Computed values

crystal, space group, method, result
LaMg₅Pd₂, "Immm, orthorhombic", MS2, volume 22 Å³ per atom
SrPd2Al, Pmmn, r2SCAN, bulk modulus 60 GPa
Li8NiTa7O24, P1, r2SCAN, density 7.37 g/cm³; energy above competing phases 174 meV/atom; cohesive energy 6.09 eV/atom
Hf2Nb3Si4, P41212, r2SCAN, density 8.41 g/cm³; energy above competing phases -81 meV/atom; cohesive energy 6.49 eV/atom; states at Fermi level 0.37 per eV per atom